First-principles data

Within DFT-LDA, Au2AgZn in P4/mmm (remark: doubtful) is found to have a Fermi-surface average of v_F of 12.09 10⁵ m/s. TaZnSi2 in P4/mmm (on the lattice of TaZnAl2) was studied in r2SCAN meta-GGA (remark: doubtful), where its Fermi-surface average of v_F equals 5.720 10⁵ m/s. ZnNbPt2 in P4/mmm was studied in HSE06 hybrid DFT (remark: doubtful), where its Fermi-surface average of v_F equals 8.086 10⁵ m/s. Within v2-sregTM, LaScNiCu in Amm2 (on the lattice of LaYNiCu) (remark: doubtful) is found to have a Fermi-surface average of v_F of 2.898 10⁵ m/s. Within DFT (PBEsol), LaPt2Sn in R-3m (remark: doubtful) is found to have a Fermi-surface average of v_F of 6.477 10⁵ m/s. VWTaRu in F-43m was studied in MS2 (remark: doubtful), where its Fermi-surface average of v_F equals 3.052 10⁵ m/s. Within AM05, NbVPd2 in P4/mmm (remark: doubtful) is found to have a Fermi-surface average of v_F of 4.025 10⁵ m/s. Within MS1, Ba2ZnCu in P4/mmm (on the lattice of Ba2AuCu) (remark: doubtful) is found to have a Fermi-surface average of v_F of 3.662 10⁵ m/s.